DFT results

When NiRu4P3 in P63mc is calculated with DFT-r2SCAN, the mean Bader basin volume (Ni) is 10.7 Å³, the mean Bader basin volume (Ru) is 14.9 Å³ and the mean Bader basin volume (P) is 12.1 Å³. We ran DFT-r2SCAN on IrSr5 in Pmma and found that its electrons per atom (filled shells, Ir 5d) is 8.9 and its band centre from the Fermi level (filled shells, Ir 5d) is -1.68 eV.